[optB88-vdW] Ca2CuSb in I4/mmm: shear modulus (Hill average) = 29.25 GPa, Young's modulus (Hill average) = 72.19 GPa, elastic constant C11 = 82.98 GPa, elastic constant C12 = 30.04 GPa, elastic constant C13 = 22.67 GPa, elastic constant C33 = 90.35 GPa
[HISS] Ni2PtRu(100) surface in #119, t_film = 3.6 Å: net moment = 1.23 μB per atom
[PET-MAD-S 1.6 (machine-learned potential)] Sc3SiSe(001) surface in #11, t_film = 15.1 Å: surface energy = 0.97 J/m²
[HSE06] Sn3Ca4GeN8 in #166: calculated widest gap near the Fermi level = 2.558 eV, calculated gap between filled and empty levels = 2.558 eV
[GGA-PBEsol] CoAu2CuSn4 in P3m1, (11-20) surface, 4.1 Å film: surface energy = 0.93 J/m²
[HSE06] CdBeSe2 in #115, neutral Cd vacancy defect (VCd), 32-atom cell, chemical potentials of the pure elements (remark: doubtful: it includes the strain energy of another functional's geometry): defect formation energy = 3.17 eV
[r²SCAN+D3(BJ)] barium peroxide in #64, F substitutional on O (FO) (site 1 of 2), 1-in-16 replacement: substitution energy = -2.08 eV
[GGA-PBEsol] wolframite-type iron(II) molybdate(001) surface, t_film = 7.3 Å: density of states within about 0.2 eV of the Fermi level = 0.285 states/eV per atom, spin polarisation near the Fermi level = -99.28 %, largest spin moment on one atom = 3.398 μB
[SOGGA] Al4Rh2CoMn in #107: net moment = 0.21 μB per atom
[AM05] CaSi3 in I4/mmm, Mg substituting for Ca (17-fold site), 1 in 16 (remark: doubtful: it includes the strain energy of another functional's geometry): substitution energy = 1.64 eV
[mBEEF] rhodium dioxide(110) surface in #205, t_film = 3.4 Å: density of states within about 0.2 eV of the Fermi level = 0.393 states/eV per atom
[rMS-RPBEl] SrBaS2O8 in #164, Cl substitutional on O (ClO) (1-fold site), 1-in-24 replacement (remark: doubtful: it includes the strain energy of another functional's geometry): substitution energy = 2.80 eV